DFT results

Compound; System; Functional; Remark; Result
N dangling bond (backed by two Si) near the interface of Si2N2O on Si(001); 4.6 Å into the amorphous Si2N2O from interface 1, total charge 0, reaction: N• + H2 → N-H + H; r²SCAN + transition-state theory with a kT/h prefactor; "one path at one site in one model; not checked against measurements"; "zero-point-corrected log10 of the reverse reaction rate in s⁻¹ at 125 °C 8.3; zero-point-corrected log10 of the reverse reaction rate in s⁻¹ at 400 °C 10.4"
HCOOH adsorbed on hydroxylated monoclinic HfO2(-111), with 2.3 terminal OH and 2.3 bridging OH per nm²; coverage 0.76 per nm², intact; r²SCAN+rVV10; at best metastable, as a reacted form is lower in r2SCAN+rVV10; "net QTAIM charge of the adsorbate -0.01 e; E_vac(after adsorption) − E_vac(before adsorption) -0.25 eV"
clean Ru(0001); inhibitor layer of phenol (bound by phenol → C6H5O* + ½ H2), 1.57 nm² supercell; optB88-vdW//r²SCAN+rVV10; r2SCAN+rVV10 missed its lab check on layers' densities and losses; "differential reaction energy per molecule between coverages of 0 and 0.6 nm⁻² -2.52 eV; differential reaction energy per molecule between coverages of 0.6 and 1.3 nm⁻² -2.52 eV; differential reaction energy per molecule between coverages of 1.3 and 1.9 nm⁻² -2.50 eV; differential reaction energy per molecule between coverages of 1.9 and 2.5 nm⁻² -1.56 eV; differential reaction energy per molecule between coverages of 2.5 and 3.2 nm⁻² -0.10 eV"
the reaction SiF2I2* → SiFI2* + F* on Si-terminated NbSi2(10-12); -; harmonic transition-state theory on optB88-vdW//rev-vdW-DF2; "the same calculation in rev-vdW-DF2 missed its lab check on barriers; a lower path, on which other bonds change too, may exist; DFT didn't follow the whole path"; "log₁₀ of the forward rate constant kf (s⁻¹) at 200 °C 5.4; log₁₀ of the forward rate constant kf (s⁻¹) at 300 °C 6.6; log₁₀ of the forward rate constant kf (s⁻¹) at 400 °C 7.4; log10 kb (s⁻¹ per site, unit coverages) at 300 °C -0.1; log10 of the reactive sticking probability at 300 °C -5.5"